r2SCAN-L predicts that high-temperature BaSiO3 (element: Si) has a mean ²⁹Si shielding derivative d⟨σ⟩/(dV/V) of 0.40 ppm per % and a maximum ²⁹Si NMR span Ω of 108 ppm.